Computed values

N DB (backed by 2 Si) near the Si(110)/nitrided SiO2 interface, 0.3 Å into the amorphous SiO2 from interface 2, total charge 0, reaction: N• + H2 → N-H + H by HISS (remark: one path at one site in one model; the released atom ends up bonded, not free; not checked against measurements) → forward energy barrier 0.54 eV, reverse barrier 1.68 eV, reaction energy -1.13 eV
unsaturated bond on a Si atom bonded to three O atoms, close to the interface of SiO2 on Si0.75Ge0.25(110) strained to match Si, 4.3 Å into the amorphous SiO2 from interface 2, total charge 0, reaction: Si• + HF → Si-F + H by RPBE (remark: one path at one site in one model; not checked against measurements) → forward energy barrier 0.68 eV, reverse barrier 1.44 eV, reaction energy -0.76 eV
near-interface Si dangling-bond defect backed by one N and two C at nitrided SiO2 on 4H-SiC(11-20), 0.6 Å into the 4H-SiC from interface 1, total charge 0, reaction: Si-H + HCl → Si-Cl + H2 by DFT (r2SCAN) (remark: one path at one site in one model; not checked against measurements) → forward energy barrier 0.62 eV, reverse barrier 1.66 eV, reaction energy -1.04 eV
O vacancy near the interface of HfO2/SiO2 on the (001) surface of Si, 2.6 Å into the amorphous SiO2 from interface 1, the upper (001) face of Si against SiO2, total charge 0, reaction: among the atoms of Si-Si + HF, a step that breaks F-H and forms Hf-O, O-Hf, Si-H and Si-F by RPBE (remark: one path at one site in one model; a more direct path may be much lower; the reactants have a lower arrangement; not checked against measurements) → forward energy barrier 0.66 eV